First-principles data

With SevenNet-0 (machine-learned potential), we obtain for Mo2NiPt (Pmm2) (3 + 3 superlattice) an atomic volume of 14.4 Å³ per atom.
With PET-OMat-S (machine-learned potential), we obtain for CoFeAl4 (P4/mmm) a bulk modulus K of 133 GPa.
Calculations on Ir2Co3 (I4/mmm) with vdW-DF-cx yield a DOS within ~0.4 eV of EF of 1.360 states/eV per atom, a spin polarization near EF of -8.88 % and a maximum local spin moment of 1.388 Bohr magnetons.
Calculations on Cr6CoRh (P-4m2) (2 + 2 superlattice) with MS0 (remark: doubtful: the cell isn't fully relaxed) yield a magnetic moment of 0.67 Bohr magnetons per atom.